DFT results

[SCAN] Cu3AgIn5 (space group I-4m2): DOS within ~0.2 eV of EF = 0.307 states/eV per atom
[r2SCAN meta-GGA] CuGa4AlTe8 (space group P-42m): formation energy per atom = -0.4 eV per atom
[SG4] AlGaSSe2 (space group P1): volume per atom = 27 A^3/atom
[MACE-MPA-0 (machine-learned potential)] Y4HfAu5 (space group P4/mmm): GH = 33.22 GPa, Hill Young's modulus EH = 88.65 GPa, stiffness matrix element C11 = 130.3 GPa, stiffness matrix element C12 = 71.67 GPa, stiffness matrix element C13 = 68.20 GPa, stiffness matrix element C33 = 125.9 GPa
[r2SCAN meta-GGA] Ca2AsI (space group P3m1), +2.25% shear strain between [0001] and [1-100] (remark: doubtful): electron effective mass = 0.76 m0
[HSE06+D3(BJ)] CdAl2GeO6 (space group P-3m1): calculated Eg = 0.4 eV
[HSE06 hybrid DFT] Ta2O5 (space group C2/m), +2.4% uniaxial strain along [001], other dimensions held: calculated Eg = 4.7 eV [lab value: unstrained Ta2O5 (phase not stated): band gap 4.0 eV (approximate)]
[DFT (PBEsol)] NbCo4Ge6 (space group I-42m): volume per atom = 14 A^3/atom